Crystal  Method  Remark  log10 k_fwd (s⁻¹) at 200 °C  log10 k_fwd (s⁻¹) at 300 °C  log10 k_fwd (s⁻¹) at 400 °C  Base-10 logarithm of the per-site reverse rate constant in s⁻¹ at 300 °C and unit coverages  log10 of the fraction of gas-phase collisions with the surface that lead to reaction at 300 °C
surface reaction Al(CH3)2F_ads → Al(CH3)F_ads + CH3_ads on Al3Ti(110), Al termination  harmonic transition-state theory on r2SCAN+rVV10//rev-vdW-DF2  the same calculation in rev-vdW-DF2 missed its lab check on barriers  11.8  11.8  11.9  11.7  0.0